Simulation summary

| crystal | functional | remark | reaction threshold energy from thermochemistry at 0 K [eV] |
|---|---|---|---|
| gas-phase electron-impact dissociative ionization SO2Cl2 + e⁻ → O⁺ + SOCl2 + 2e⁻ | r2SCAN-D4//ωB97X-D3(BJ) | not checked against measurements | 17.77 |
| gas-phase dissociative ionization e⁻ + Te(tBu)F → TeF + tBu⁺ + 2 e⁻ | PBE0-D3(BJ)//ωB97X-D3(BJ) | not checked against measurements | 8.78 |